DFT results

[the study of a defect (r2SCAN, against HSE06's band edges)] rhombohedral LuBi3O6 (R-3), sodium-for-bismuth substitution: defect's formation energy in mid-gap, under the growth that favours it = -0.65 eV
[r2SCAN meta-GGA] cubic HfNb3C4 (Pm-3m), chlorine at an interstitial site (remark: with one C atom pushed out of its site, with the framework broken): binding energy of one added Cl atom = -4.54 eV
[HSE06+D3] LaGaSe2 (Pm): magnetic moment = 0.0 μB per atom
[r2SCAN meta-GGA] (10-13) hexagonal ScNi2Ga surface (P63/mmc), non-spin-polarized: work function = 4.0 eV
[r2SCAN meta-GGA] Ti11HgB24 (R-3m), (10-11) surface: work function = 4.5 eV
[r2SCAN+rVV10] triclinic IrMoSb4C6O6F26 (P1): volume = 15 Å³ per atom
[r2SCAN+rVV10] orthorhombic V5B6 (Cmmm): volume = 9 Å³ per atom
[r2SCAN+rVV10] (11-20) rhombohedral CdGaSbTe surface (R3m): semilocal electron affinity = 4.41 eV, semilocal ionisation energy = 4.89 eV